Calculated properties

| Crystal | Space group | System | Functional | Remark | Result |
|---|---|---|---|---|---|
| a-GaZnO (Ga:Zn = 1:2) | - | H atom (neighbours Zn at 1.61 Å (which has 3 O), Zn at 1.62 Å (3 O); nearest O at 2.69 and 2.83 Å) at interstitial H (charge -1; as H on metal; nearest metals Zn at 1.6 Å, Zn at 1.6 Å, Ga at 3.0 Å, Zn at 3.5 Å and Zn at 3.6 Å) | LAK on r2SCAN geometries | such values missed their lab check, which had only other elements; a learned potential made the glass; usually not the lowest form at this charge; includes a lasting rearrangement of the glass | quadrupole coupling C_Q of ²H 0.085 MHz; field-gradient asymmetry η 0.33 |
| O vacancy with added 2 H near the interface of SiO2 on Si(001) (model 2) | - | 5.2 Å deep in a-SiO2, measured from interface 1 | HISS | one site in one model; shallow levels aren't counted | stable charge across the gap of Si 0.00 e |
| cleavage of the Si–Si bond in the Si cluster model SiF3-SiH2SiH3 by aqueous OH⁻ | - | 3 additional explicit water molecules, 1 M etchant, associative mechanism | ωB97M-V/SMD//B3LYP-D4 | this method missed its lab check; no saddle was found, so a constrained structure stands in for it | electronic energy of the first transition state relative to the separated reactants (Si-O forms) -24.0 kJ/mol |
| bare (111)-oriented rhodium surface | - | surface Rh atom (bonded to H and 9 Rh, and to Cl of the adsorbate; 0.1 Å above the adsorbate-free surface's top heavy atom) beside the adsorbed product of the step SiH2Cl* → SiH2* + Cl* (earlier: SiH2Cl2 dissociates at its bond to Cl), adsorption density 1.01 nm⁻² | r2SCAN ΔSCF on r2SCAN+rVV10 geometries | its lab check passed, but had no case like this; the product may have lower forms | core-level Rh 3d5/2 binding energy (from the Fermi level, calibrated to one measured line) 306.87 eV; core-level Rh 3d5/2 binding-energy shift (relative to the substrate's own line) -0.35 eV; initial-state part of the Rh 3d5/2 shift (relative to the substrate's own line) -0.39 eV; final-state (screening) part of the Rh 3d5/2 shift (relative to the substrate's own line) 0.04 eV |
| gaseous RhCp(cod) | - | name: (1,5-cyclooctadiene)(cyclopentadienyl)rhodium | binary-encounter-Bethe (BEB) theory on G0W0 levels//ωB97X-D3(BJ) | not checked against measurements | peak total electron-impact ionization cross section 42.5 Å²; electron energy at the peak of the ionization cross section 70 eV |
| transition state for diffusion of O into the Si/Ti-terminated C54-TiSi2(131) surface | - | axes a < b < c, the most weakly bound atom of an adsorbed layer of 5.4 O atoms/nm² (4 per cell), with the others left on the surface, between its most stable site up to 2.15 Å deep and that 2.15 to 4.3 Å deep | rev-vdW-DF2 | - | vibrational frequency of O in the fixed host (lower of two modes across the path) 517 cm⁻¹; vibrational frequency of O in the fixed host (higher of two modes across the path) 570 cm⁻¹ |
| adsorbed Au monomer on compressively strained Cu(100) (1.5%, biaxial) | - | - | transition-state theory on r2SCAN+rVV10 | not checked against measurements; the prefactor is assumed, and may be tenfold off | rate per path of exchange with a surface atom (25 °C) 1.5e-06 s⁻¹; rate per path of exchange with a surface atom (100 °C) 0.0066 s⁻¹; rate per path of exchange with a surface atom (250 °C) 93 s⁻¹; rate per path of exchange with a surface atom (400 °C) 19000 s⁻¹ |
| W(CH3)Br4 on W(110) | - | - | RPBE//rev-vdW-DF2 | the same calculation in rev-vdW-DF2 missed its lab check; some starts fell apart, so it may be short-lived | formation energy (against W(s), HBr(g), CH4(g) and H2(g)) -2.98 eV |
| cubic RuTi | Pm-3m, no. 221 | vacancy-mediated migration of Mn, replacing titanium, with a titanium-site vacancy as its partner | optB86b-vdW on r2SCAN geometries | not checked against measurements; may not be converged with the cell's size | solute-vacancy binding energy (positive if they attract) -0.23 eV |
| C-type scandia | - | In hopping between interstitial positions, path: the lowest for long-range travel, charge +3 | HSE06 | not checked against measurements | migration barrier 1.39 eV |
| elementary step HCl* → Cl* + H* on the Si-terminated PtSi(011) surface in the b < a < c axis setting, bearing 7.6 pre-adsorbed Pt per nm² | - | 1.58 nm² of surface per periodic cell | harmonic transition-state theory on optB88-vdW//rev-vdW-DF2 | the same calculation in rev-vdW-DF2 missed its lab check on clean surfaces' barriers; the layer has a lower arrangement that the search missed; the saddle has no imaginary mode on a rigid slab | log10 of the reaction probability per collision from the gas (300 °C) 0.0 |
| hydroxylated monoclinic HfO2(001), with 7.6 bridging OH per nm² | - | band of the antisymmetric Hf-O stretch of O bonded to two Hf and Mo (mixed with the Hf-O stretch of O bonded to two Hf and Mo; antisymmetric Mo-O stretch of O bonded to two Hf and Mo; the lower in wavenumber of 2 such; one mode per cell) at the reacting site after the step O-H* + O-MoO2Cl* → (O)2MoO2* + HCl (earlier: MoO2Cl2 binds at O-H and loses Cl as HCl), 1.1 nm² cell | GGA-PBEsol | not checked against measurements; the product may have lower forms; less sure, as it couples to atoms that were held | infrared intensity (per cell, field normal to the surface) 0.6 km/mol |
| α-cristobalite SiO2(101) with single silanols (one OH per surface Si) at 4.9 per nm² | - | reaction O-V(NMe2)3* + H2O + H2O → O-V(NMe2)2(OH)* + HNMe2 + H2O (co-reactant's ligand exchange; following O-H* + V(NMe2)4 → O-V(NMe2)3* + HNMe2; the grafted V is bonded to one O of the surface), cell cross-section 1.63 nm² parallel to the surface | rev-vdW-DF2//r2SCAN+rVV10 | not checked against measurements; the reference surface isn't in its lowest form; the reference surface relaxed to a lower form | co-adsorption energy of both molecules before reaction (negative if bound) -0.52 eV; reaction energy (from the separated reactants to the separated products) -0.04 eV; reaction energy (from the separated reactants to the separated products, at the best site found) -0.32 eV; reaction energy (from the separated reactants to the adsorbed products, before desorption) -0.99 eV; desorption energy of both gaseous products 0.95 eV |
| 4H-SiC | P63mc | interstitial F, 4H polytype, charge +1, no free-carrier scattering, 1e20 defects/cm³ | r2SCAN + T-matrix and Boltzmann transport | this method missed its lab check on dopants that give free carriers; the defect's scattering is probably a little low; rough, as an atom is too loosely held to be harmonic | mean phonon-defect scattering rate (2 THz) 27 ns⁻¹; mean phonon-defect scattering rate (3 THz) 0.70 ns⁻¹; mean phonon-defect scattering rate (4 THz) 3.3 ns⁻¹; mean phonon-defect scattering rate (6 THz) 41 ns⁻¹; mean phonon-defect scattering rate (8 THz) 80 ns⁻¹; mean phonon-defect scattering rate (12 THz) 62 ns⁻¹ |
| amorphous phase of In-Ga-Zn-O with 3:1:1 cation stoichiometry | - | In atom (bonded to 6 O; 3.60 Å from the defect) at interstitial H (charge -1; as a hydroxyl; nearest metals Ga at 2.5 Å, In at 2.7 Å, Ga at 2.7 Å, In at 2.9 Å and Ga at 3.1 Å) | r²SCAN | not checked against measurements; a learned potential made the glass; it may ionize in a larger cell; metals trap two of the electrons, and in HSE06 such forms are almost never as stable as charge +1; includes a lasting rearrangement of the glass; without the cell's charged background, about 0.2 eV higher per unit of positive charge; with the core hole its sign may differ | initial-state In 1s binding-energy shift (relative to its element's mean in the defect-free film) -0.06 eV; initial-state In 1s binding-energy shift (relative to the same atom without the defect) -0.31 eV |
| amorphous phase of In-Ga-Zn-O with 1:2:1 cation stoichiometry | - | In atom (neighbours O at 2.13, 2.15, 2.22, 2.36 and 2.64 Å; H at 1.70 Å; nearest metal Zn at 2.87 Å; 1.7 Å from the defect) at interstitial H (charge -1; as H on metal; nearest metals In at 1.7 Å, Ga at 2.5 Å, Ga at 3.1 Å, Ga at 3.1 Å and In at 3.2 Å) | HSE06 on r2SCAN geometries | such values missed their lab check, which had only other elements; a learned potential made the glass; usually not the lowest form at this charge | quadrupole coupling C_Q of ¹¹⁵In -505 MHz; field-gradient asymmetry η 0.56 |